## Ca3NbO4 [#221], Lu dopant on a Ca site, 1 in every 12 substituted
PET-OMat-S (machine-learned potential) results
substitution energy E_sub: -0.47 eV

## L21 VMn2Al
GGA-PBE results
remark: doubtful
cell length a: 5.811 Å
density: 6.356 g/cm³
average nearest-neighbor distance ⟨dNN⟩: 2.516 Å
minimum interatomic distance: 2.516 Å
observed: a = 5.897 Å (L2_1 Heusler, polycrystal, 298 K, annealed, X-ray diffraction)